First-principles data

| crystal | system | functional | remark | energy relative to 0.5 perovskite SrZrO3 + 0.5 perovskite SrHfO3 [meV per formula unit] |
|---|---|---|---|---|
| Hf-doped SrZrO3 perovskite (4 Hf replacing Zr per 8 f.u.) | quasi-random site occupation (one cell), zero-stress geometry | r²SCAN+rVV10 | not checked against measurements | 1.9 |